Computed values

Formula, Symmetry, System, Functional, Remark, Result
"AlN(0001), with OH on three in four of the top Al atoms and H2O on the rest", -, "N atom (in C2H8N, which has no bond to the surface; bonded to 2 H and 2 C; donating 2 H bonds to O) of reacted HNMe2 (turned into C2H8N (with H from the slab, with no bond to the surface)), coverage 1.00 per nm²", r2SCAN ΔSCF on r2SCAN+rVV10 geometries, "not checked against measurements; the slab has an unscreened polarization field; the surface is metastable, as it has a lower form; other products may be lower", N 1s core-level shift relative to N bonded to H and 2 C in gas-phase HNMe2 1.50 eV; initial-state part of the N 1s shift (relative to N bonded to H and 2 C in gaseous HNMe2) 2.79 eV; final-state (screening) part of the N 1s shift (relative to N bonded to H and 2 C in gaseous HNMe2) -1.29 eV
dissociation of adsorbed SiH2Cl2 into adsorbed SiH2Cl and adsorbed Cl on the Si-terminated (011) surface of IrSi (b < a < c setting) precovered with 7.6 Si per nm², -, 1.57 nm² cell, r2SCAN+rVV10//rev-vdW-DF2, the same calculation in rev-vdW-DF2 missed its lab check on clean surfaces' barriers; the clean surface's value is doubtful; it binds differently on the clean surface, "transition-state energy relative to that on the clean surface, both referenced to the gas phase 0.49 eV"
Al-site-doped AlP (F-43m) with 3.8×10²⁰ Si atoms per cm³ (1.56% of that sublattice), -, "periodic array of neutral dopants, at the undoped r2SCAN lattice, no spin-orbit coupling", r2SCAN meta-GGA, the same calculation in HSE06 missed its lab check, "m*e,opt of the undoped host in the RBA at matched carrier density 0.387 m_e; rigid-band unscreened plasma energy of the pristine host at equal electron density 1.16 eV"
Ni, Fm-3m, "bound vacancy–phosphorus pair, ferromagnetic, P next to 12 Ni", RPBE, not checked against measurements, "interstitial P–vacancy binding energy without zero-point correction (positive = attractive) 3.27 eV; binding energy Eb between the vacancy and the P interstitial (zero-point vibrations included, positive if binding is favourable) 3.32 eV"
Langmuir–Hinshelwood step N2H4* + Cl* → NH2NH* + HCl* on the (211) surface of Rh precovered with 5.6 Cl per nm², -, 1.07 nm² cell, optB88-vdW//rev-vdW-DF2, not checked against measurements, energy of reaction with all species adsorbed separately 0.76 eV
Si/Ti-terminated TiSi(210) with one Ti atom 0.4 Å below the surface replaced by Hf, -, axes b < c < a, rev-vdW-DF2, -, vertical position of Hf above the clean surface's outermost atoms -0.29 angstrom; Hf off-centering distance 0.13 angstrom; nearest Hf–Si separation 2.59 angstrom; nearest Hf–Ti separation 3.12 angstrom; net Bader charge of Hf 1.17 e; max. host atom displacement 0.10 angstrom
isolated slab with 10 metal-atom layers built from bulk P42/nmc HfO2 in the (112) orientation, -, "indexed on a 3.6 × 3.6 × 5.2 Å cell, bare", r2SCAN on r2SCAN+rVV10 geometries, not checked against measurements; it may have no barrier to the lower form; only metastable, E_surf (mean of both faces) 1.71 J m⁻²; excess energy over the monoclinic bulk crystal (space group P21/c) 536.4 meV per cation
"SiMe3Cl adsorbed on hydroxylated α-Al2O3(0001), with 5.1 terminal OH and 5.1 bridging OH per nm²", -, "coverage 0.73 per nm², intact", r2SCAN+rVV10, "at best metastable, as a reacted form is lower in r2SCAN+rVV10", "surface preparation energy (distortion to the adsorption geometry) 0.04 eV; distortion energy of the adsorbate, E_dist,ads 0.01 eV; adsorbate-surface interaction energy E_int at the adsorbed geometry -0.51 eV; E_ads,nl (nonlocal dispersion part of the adsorption energy) -0.25 eV"
Nb_Hf near the a-HfO2/a-SiO2 interface, -, "0.2 Å into the amorphous HfO2 from interface 2, at a site bonded to 7 O", HISS, one site in one model; the glass itself may hold the carrier; includes a wider rearrangement of the stack; not converged with the cell's size; the same calculation in HSE06 missed its lab check, "ε(-3/-4) − E_VBM, a-HfO2 6.28 eV"
bare GaN(10-10), -, "ordered monolayer of the phosphonic acid C11H26NO3P (R-PO(OH)2 → RPO3H* + H*, R = 11-aminoundecyl, H* on a surface anion), 2.43 molecules per nm², 2 per cell", BEEF-vdW on rev-vdW-DF2 geometries, "not checked against measurements; protons moved, so the layer isn't quite the equation's product", reaction energy per molecule relative to the uncoated surface and gas-phase molecules (negative = favorable) -5.51 eV
"a single Ge adatom on Si(100)-(2×1), with one Cl on each dimer atom", -, -, DFT (PBEsol), "not checked against measurements; the adatom is metastable, as it's lower once it enters or rearranges the surface", adatom binding energy relative to the free atom (negative = bound) -2.309 eV
the reaction CH3CH2I* → CH2CH2I* + H* on Ru(0001) precovered with 2.5 acac per nm², -, "1.59 nm² cell, acac: acetylacetonate", RPBE//rev-vdW-DF2, "an adsorbed state may be short-lived; the barrier may be too high, as the path starts above the reactants' lowest state", reverse activation energy relative to the separately adsorbed products 1.05 eV
amorphous phase of MgAl2O4, -, "one Kr atom, at one cell's lowest site, centred 0.26 Å from the nearest atom of the undisturbed glass, closest contact Kr to Mg 2.60 Å", PBE0-D3(BJ) on r2SCAN+rVV10 geometries, not checked against measurements; a learned potential made the glass; bonds of the glass change, "solution energy (relative to the free gas, negative if bound) 2.52 eV"
"the aqueous conversion of [Mg(C4H5O6)(H2O)5]⁺ (octahedral, singlet, ligand bound by 1 carboxyl O, protonated at alcohol O ×2 and carboxyl O) to [Mg(C4H5O6)(H2O)3]⁺ (octahedral, singlet, ligand bound by 1 alcohol OH and 2 carboxyl O, protonated at alcohol O, carboxyl O and coordinated alcohol O)", -, "balanced by liquid water; ligand, in any protonation state: L-tartrate", ωB97M-V/SMD//B3LYP-D4 with no outer waters, not checked against measurements, standard-state Gibbs free energy change (25 °C) 0.1 kJ/mol
rutile SnO2, P4_2/mnm, "migration of the Ta_Sn–v_Sn pair, path: the lowest for long-range travel along one line, charge -3", r2SCAN meta-GGA, not checked against measurements, "barrier height for migration 3.79 eV; migration volume (positive if pressure raises the barrier) 0.8 Å³; biaxial strain sensitivity of the activation energy for migration, (001) plane, tension positive -43 meV/%; lowest (signed) strain coefficient of the migration energy among orientations, under uniaxial tension along [100] -108 meV/%; (∂Em/∂ε)_max over orientations, uniaxial stress along [100], tension positive 91 meV/%"
A-La2O3, -, "vacancy-Zr pair (v_O–Zr_La), charge 0, spin 1/2, on the O site with 4 La at a mean 2.39 Å, about Cs symmetry, nucleus: La with 7 O at 2.36 to 2.69 Å, 5.85 Å from the atom with the most spin", DD-PBE0 on HSE06 geometries, "hardly checked against measurements for such a metal; this charge is never the stable one; the orbital term is left out, and may be large; the isotropic part lacks core polarization", A_iso(¹³⁹La) 8.27 MHz; axial component T of the ¹³⁹La A-tensor (A∥ = a_iso + 2T) 1.22 MHz
the reaction Ta(CH3O)4(NH3)* → Ta(CH3O)4* + NH3* on N-terminated ε-TaN(10-11), -, -, RPBE//rev-vdW-DF2, -, Ea from the adsorbed reactant 0.51 eV
gaseous InCl(NEt2), -, name: chloro(diethylamido)indium, binary-encounter-Bethe (BEB) theory on Hartree-Fock orbitals with an ωB97M-V threshold, this method missed its lab check, peak total electron-impact ionisation cross-section 19.9 Å²
InP, F-43m, "Fe_In at the P core of the 30° Shockley partial dislocation, Burgers vector 1/6⟨112⟩, line along ⟨110⟩, glide plane (111), core structure: glide set, with its core atoms paired along the line, one defect per 16.7 Å of line", r2SCAN meta-GGA, -, "distance between iron and its closest atom in the bulk, charge -1 2.38 angstrom; Löwdin atomic charge on Fe in the bulk (q = -1) 0.98 e; Hirshfeld μ(Fe), bulk site, charge state -1 3.34 μB"
"surface reaction HfH(NH)_ads → Hf(NH)_ads + H_ads on HfN(100), Hf/N termination", -, -, optB88-vdW//rev-vdW-DF2, this method puts whole depositions too far uphill, energy of reaction with all species adsorbed separately 0.74 eV
gas-phase ion-pair formation e⁻ + Te(OH)(OtBu) → Te(OH)⁻ + OtBu⁺ (rearranged) + e⁻, -, -, r2SCAN-D4//ωB97X-D3(BJ), not checked against measurements, thermodynamic threshold energy at 0 K 6.51 eV
"amorphous InGaZnO4 bearing OH, reconstructed and then loaded with 5.2 HF per square nanometre", -, "recoil ejection of ZnF from the surface, kick along the outward normal to the group ZnF as a whole with ligands that it shared with its neighbours, which has 3 Zn-O, 1 Zn-F and 1 F-Zn bonds to the surface and whose Zn lies 3.80 Å below the highest atom, 1.16 nm² cell at 0 K", HSE06 on r2SCAN geometries, not checked against measurements; a learned potential made the glass, "unrelaxed binding energy of ZnF (cost of removal as a neutral unit, all atoms fixed) 8.46 eV"
gaseous W(OH)3F3, -, -, ωB97X-D3(BJ), -, dipole moment 2.27 D
amorphous In-Ga-Zn-O (In:Ga:Zn = 1:4:1), -, "O atom (bonded to 2 Ga and 1 Zn; 2.89 Å from the defect) at an O vacancy (charge 0; the missing O was bonded to 3 Ga; nearest metals Ga at 1.5 Å, Ga at 1.7 Å, Ga at 2.5 Å, Ga at 3.3 Å and Ga at 3.5 Å)", r2SCAN meta-GGA, such values missed their lab check; a learned potential made the glass, ¹⁷O QCC (C_Q) 4.14 MHz; electric field gradient asymmetry parameter 0.48
cubic Sc2O3, Ia-3, "Mg on Sc's site next to a vacancy of O, charge +1, on the Sc site with 6 O at 2.08 to 2.16 Å, atom: Mg with 5 O at 2.00 to 2.11 Å, part of the defect", r2SCAN meta-GGA, -, ground-state Bader charge of Mg 1.68 e
Ta2AlC, P63/mmc, "B migration by the interstitial mechanism, at rest B takes a site of C and pushes that atom out", r2SCAN+rVV10 on rescaled r2SCAN geometries, "not checked against measurements; the lowest interstitial has a host atom off its site, which may take a high barrier to reach; in the undisturbed crystal it would dissolve less, bind to vacancies more strongly and perhaps move faster; reaching this path from the most stable site may cost more", migration energy for three-dimensional diffusion excluding zero-point energy 4.52 eV; migration energy Em for three-dimensional diffusion including r2SCAN ZPE 4.49 eV
an antiparallel bilayer of GaSe-type AlSe on PtSe2 midway between AbC AccA and AbC BaaB stacking, -, "sites lettered from the bottom, anions in capitals, strained to a common lattice", rev-vdW-DF2, not checked against measurements, electrostatic potential of the top vacuum region relative to the bottom one 206.3 mV
hydroxylated (001) face of monoclinic-phase ZrO2 bearing 7.5 bridging OH groups per square nanometer, -, "N atom (in C9H24N3Zr; bonded to 2 C and Zr, and to Zr of the surface) of the adsorbed product of the step O-H* + Zr(NEtMe)4 → O-Zr(NEtMe)3* + HNEtMe, coverage 0.93 per nm²", HSE06 ΔSCF on r2SCAN+rVV10 geometries, "its lab check passed, but had no case like this; the product may have lower forms", binding energy Eb of the nitrogen 1s level with respect to the vacuum level of the surface without adsorbates (calibrated to one measured line) 402.67 eV
Cu, Fm-3m, "ordered Ga-for-Cu substitution (1 per 16 Cu sites), neutral Cu15Ga cell of symmetry Im-3m, in tension along [110], other stresses relaxed", DFT (PBEsol), -, true axial stress σt under 8.8% tensile strain 4.94 GPa; true axial stress σt under 10% tensile strain 4.46 GPa
initially clean W(110) surface with Cl at a coverage of 3.5 × 10¹⁴ cm⁻², -, "recoil ejection of WCl from the surface, kick along the outward normal to the group WCl as a whole with ligands that it shared with its neighbours, which has 10 W-W and 2 Cl-W bonds to the surface and whose W lies 1.91 Å below the highest atom, 0.85 nm² cell at 0 K", r2SCAN+rVV10 on r2SCAN geometries, the same calculation in r2SCAN missed its lab check on differences between elements' cohesive energies, "unrelaxed binding energy of WCl (cost of removal as a neutral unit, all atoms fixed) 11.43 eV"
NH2-functionalized reconstructed α-cristobalite SiO2(101) after adsorbing 0.6 HCl per square nanometre, -, "reaction HCl(g) → HCl(surface, split or whole), 1.63 nm² cell", RPBE//r2SCAN+rVV10, "not checked against measurements; the surface is metastable, as it has a lower form", mean differential reaction energy over the range from zero to this coverage -0.36 eV
TiBr4 on Si-terminated C54 TiSi2(111) with 5.9 preadsorbed I atoms per nm², -, 1.36 nm² cell, r2SCAN+rVV10//rev-vdW-DF2, the same calculation in rev-vdW-DF2 missed its lab check on clean surfaces; an adsorbed state may be short-lived; the layer has a lower arrangement that the search missed; it binds differently on the clean surface, change in adsorption energy relative to the clean surface (positive = weaker binding) 0.47 eV